tetragonal ZrNbTe [P4/nmm] / r2SCAN+D4 / ρ_calc 7.29 g/cm3 / Fermi-level density of states 0.846 per eV per atom
orthorhombic MnCoB [Ima2] / r²SCAN / max. atomic moment 2.80 Bohr magnetons / μ_0M 1.71 T / absolute DOS spin polarization at E_F 29 % / energy change from FM to the most stable non-FM ordering 107.6 meV per magnetic atom